Computed values

We ran r²SCAN on a Zn atom (bonded to 4 O at 1.94 to 2.08 Å) in amorphous oxide of In and Zn in the atomic ratio 1:2 (melt-quench model no. 5, without defects) (remark: such values missed their lab check; a learned potential made the glass) and found that its QCC C_Q for Zn-67 is 20.9 MHz and its electric field gradient asymmetry parameter is 0.83. We ran LAK on r2SCAN geometries on a Zn atom (bonded to 5 O; 2.53 Å from the defect) at interstitial H (charge +1; as a hydroxyl; nearest metals Zn at 2.5 Å, Zn at 2.6 Å, In at 2.8 Å, In at 2.8 Å and In at 3.2 Å) in In-Ga-Zn oxide (amorphous, 2:1:2 metal atomic ratio) (remark: such values missed their lab check; a learned potential made the glass; includes a lasting rearrangement of the glass) and found that its QCC C_Q for Zn-67 is -13.3 MHz. When a Zn atom (bonded to 5 O; 2.85 Å from the defect) at interstitial H (charge +1; as a hydroxyl; nearest metals In at 2.3 Å, In at 2.5 Å, In at 2.6 Å, Zn at 2.7 Å and In at 2.8 Å) in In-Ga-Zn oxide (amorphous, 3:2:1 metal atomic ratio) is calculated with HSE06 on r2SCAN geometries (remark: such values missed their lab check; a learned potential made the glass), the QCC C_Q for Zn-67 is -27.6 MHz. When a Zn atom (bonded to 4 O at 1.88 to 2.10 Å) in amorphous Ga-Zn oxide (Ga:Zn = 1:5) (defect-free, quenched sample 7) is calculated with r²SCAN (remark: such values missed their lab check; a learned potential made the glass), the QCC C_Q for Zn-67 is -23.6 MHz and the electric field gradient asymmetry parameter is 0.70. We ran LAK on r2SCAN geometries on a Zn atom (bonded to 4 O; 3.79 Å from the defect) at an O vacancy (charge +2; the missing O was bonded to 1 In, 1 Ga and 2 Zn; nearest metals Ga at 2.0 Å, Zn at 2.1 Å, Zn at 2.5 Å, In at 2.7 Å and Ga at 3.5 Å) in In-Ga-Zn oxide (amorphous, 1:3:2 metal atomic ratio) (remark: such values missed their lab check; a learned potential made the glass; includes a lasting rearrangement of the glass) and found that its QCC C_Q for Zn-67 is 20.8 MHz. When a Zn atom (bonded to 4 O; 3.25 Å from the defect) at an O vacancy holding one H (charge +1; as H on metal; the missing O was bonded to 3 In; nearest metals In at 2.0 Å, In at 2.1 Å, In at 2.4 Å, Ga at 3.1 Å and Zn at 3.3 Å) in amorphous In-Ga-Zn oxide (In:Ga:Zn = 2:3:1) is calculated with r²SCAN (remark: such values missed their lab check; a learned potential made the glass), the QCC C_Q for Zn-67 is 26.3 MHz and the electric field gradient asymmetry parameter is 0.83. When a Zn atom (bonded to 4 O; 3.93 Å from the defect) at an O vacancy holding one H (charge +1; as H on metal; the missing O was bonded to 1 Ga and 2 Zn; nearest metals Zn at 1.6 Å, Zn at 1.9 Å, Ga at 2.8 Å, Ga at 3.2 Å and Ga at 3.4 Å) in amorphous Ga-Zn oxide (Ga:Zn = 1:1) is calculated with LAK on r2SCAN geometries (remark: such values missed their lab check; a learned potential made the glass; includes a lasting rearrangement of the glass), the QCC C_Q for Zn-67 is 24.8 MHz. We ran LAK on r2SCAN geometries on a Zn atom (bonded to 4 O; 3.89 Å from the defect) at an O vacancy (charge +2; the missing O was bonded to 1 Ga and 2 Zn; nearest metals Zn at 2.1 Å, Zn at 2.1 Å, Ga at 2.5 Å, Zn at 2.9 Å and Zn at 3.3 Å) in amorphous oxide of Ga and Zn in the atomic ratio 1:2 (remark: such values missed their lab check; a learned potential made the glass; includes a lasting rearrangement of the glass) and found that its QCC C_Q for Zn-67 is -26.3 MHz. When a Zn atom (bonded to 4 O; 2.31 Å from the defect) at interstitial H (charge -1; as a hydroxyl; nearest metals Zn at 2.3 Å, Zn at 2.3 Å, Zn at 2.5 Å, Zn at 2.6 Å and Zn at 2.8 Å) in amorphous In-Ga-Zn oxide (In:Ga:Zn = 2:1:3) is calculated with r²SCAN (remark: such values missed their lab check; a learned potential made the glass; metals trap two of the electrons, and in HSE06 such forms are almost never as stable as charge +1; includes a lasting rearrangement of the glass), the QCC C_Q for Zn-67 is -22.6 MHz and the electric field gradient asymmetry parameter is 0.75. When a Zn atom (bonded to 4 O at 1.91 to 2.18 Å) in amorphous In-Zn oxide (In:Zn = 2:1) (defect-free, quenched sample 5) is calculated with HSE06 on r2SCAN geometries (remark: such values missed their lab check; a learned potential made the glass), the QCC C_Q for Zn-67 is 28.5 MHz. When a Zn atom (neighbours O at 1.97, 1.98, 2.12 and 2.17 Å; H at 1.72 Å; nearest metal Ga at 2.69 Å; 1.72 Å from the defect) at an O vacancy holding one H (charge -1; as H on metal; the missing O was bonded to 2 Ga and 1 Zn; nearest metals Ga at 1.6 Å, Ga at 1.6 Å, Zn at 2.3 Å, Ga at 2.9 Å and Ga at 3.1 Å) in amorphous oxide of Ga and Zn in the atomic ratio 5:1 is calculated with r²SCAN (remark: such values missed their lab check; a learned potential made the glass; metals trap two of the electrons), the QCC C_Q for Zn-67 is 19.0 MHz and the electric field gradient asymmetry parameter is 0.86. When a Zn atom (bonded to 5 O; 3.71 Å from the defect) at an O vacancy (charge 0; the missing O was bonded to 2 Ga and 1 Zn; nearest metals Ga at 1.4 Å, Ga at 1.6 Å, Zn at 2.4 Å, Ga at 3.1 Å and Ga at 3.3 Å) in amorphous oxide of Ga and Zn in the atomic ratio 2:1 is calculated with LAK on r2SCAN geometries (remark: such values missed their lab check; a learned potential made the glass), the QCC C_Q for Zn-67 is 23.2 MHz. When a Zn atom (neighbours O at 1.94, 1.97 and 2.20 Å; H at 1.61 Å; nearest metal Zn at 2.76 Å; 1.61 Å from the defect) at interstitial H (charge -1; as H on metal; nearest metals Zn at 1.6 Å, In at 1.9 Å, Zn at 2.7 Å, Zn at 3.0 Å and Zn at 3.1 Å) in amorphous In-Zn oxide (In:Zn = 1:3) is calculated with LAK on r2SCAN geometries (remark: such values missed their lab check; a learned potential made the glass; usually not the lowest form at this charge), the QCC C_Q for Zn-67 is 28.3 MHz and the electric field gradient asymmetry parameter is 0.29. We ran r²SCAN on a Zn atom (bonded to 4 O; 3.69 Å from the defect) (the lower in coupling of 2 such) at an O vacancy holding one H (charge -1; as H on metal; the missing O was bonded to 2 In and 2 Zn; nearest metals Zn at 1.8 Å, Zn at 2.0 Å, In at 2.3 Å, In at 2.7 Å and Zn at 3.4 Å) in amorphous In-Zn oxide (In:Zn = 1:5) (remark: such values missed their lab check; a learned potential made the glass; it may ionize in a larger cell; metals trap two of the electrons, and in HSE06 such forms are almost never as stable as charge +1) and found that its QCC C_Q for Zn-67 is 15.3 MHz and its electric field gradient asymmetry parameter is 0.31. When a Zn atom (bonded to 5 O; 3.93 Å from the defect) at interstitial H (charge -1; as a hydroxyl; nearest metals Zn at 2.6 Å, In at 2.7 Å, Ga at 2.8 Å, Zn at 2.8 Å and In at 2.8 Å) in amorphous In-Ga-Zn oxide (In:Ga:Zn = 5:1:6) is calculated with LAK on r2SCAN geometries (remark: such values missed their lab check; a learned potential made the glass; it may ionize in a larger cell; metals trap two of the electrons, and in HSE06 such forms are almost never as stable as charge +1), the QCC C_Q for Zn-67 is -10.9 MHz. When a Zn atom (bonded to 4 O at 1.87 to 2.20 Å) in amorphous oxide of In and Zn in the atomic ratio 5:1 (melt-quench model no. 6, without defects) is calculated with r²SCAN (remark: such values missed their lab check; a learned potential made the glass), the QCC C_Q for Zn-67 is 39.0 MHz and the electric field gradient asymmetry parameter is 0.07. We ran HSE06 on r2SCAN geometries on a Zn atom (with a share of the trapped electrons; neighbours O at 1.98, 2.09 and 2.12 Å; nearest metal Zn at 2.55 Å; 1.58 Å from the defect) at an O vacancy (charge 0; the missing O was bonded to 1 In, 1 Ga and 2 Zn; nearest metals Zn at 1.6 Å, Zn at 1.7 Å, In at 2.2 Å, Ga at 2.4 Å and Zn at 2.8 Å) in amorphous In-Ga-Zn oxide (In:Ga:Zn = 1:3:6) (remark: such values missed their lab check; a learned potential made the glass) and found that its QCC C_Q for Zn-67 is -20.1 MHz and its electric field gradient asymmetry parameter is 0.70. When a Zn atom (bonded to 3 O; to 4 O without the defect; 2.40 Å from the defect) at an O vacancy holding one H (charge +1; as H on metal; the missing O was bonded to 1 In and 2 Zn; nearest metals Zn at 1.8 Å, In at 2.1 Å, Zn at 2.4 Å, Zn at 3.4 Å and Zn at 3.5 Å) in amorphous oxide of In and Zn in the atomic ratio 1:1 is calculated with LAK on r2SCAN geometries (remark: such values missed their lab check; a learned potential made the glass; the structure isn't a minimum in HSE06), the QCC C_Q for Zn-67 is 48.2 MHz. We ran HSE06 on r2SCAN geometries on a Zn atom (bonded to 4 O; 3.06 Å from the defect) at an O vacancy with one H 2.5 Å away (charge -1; as H on metal; the missing O was bonded to 2 In and 2 Zn; the metals nearest to the vacant site are In at 1.7 Å, Zn at 1.8 Å, In at 2.1 Å, Zn at 2.3 Å and Ga at 3.4 Å) in low-density amorphous InGaZnO4 (5.24 g/cm³) (remark: such values missed their lab check; a learned potential made the glass; it may ionize in a larger cell; metals trap two of the electrons, and in HSE06 such forms are almost never as stable as charge +1) and found that its QCC C_Q for Zn-67 is -11.2 MHz. When a Zn atom (bonded to 4 O; 3.96 Å from the defect) at an O vacancy with one H 2.5 Å away (charge -1; as H on metal; the missing O was bonded to 2 In, 1 Ga and 1 Zn; the metals nearest to the vacant site are In at 1.8 Å, In at 1.9 Å, In at 2.7 Å, In at 3.3 Å and Ga at 3.6 Å) in In-Ga-Zn oxide (amorphous, 5:1:3 metal atomic ratio) is calculated with r²SCAN (remark: such values missed their lab check; a learned potential made the glass; it may ionize in a larger cell; metals trap two of the electrons, and in HSE06 such forms are almost never as stable as charge +1), the QCC C_Q for Zn-67 is 13.1 MHz and the electric field gradient asymmetry parameter is 0.73.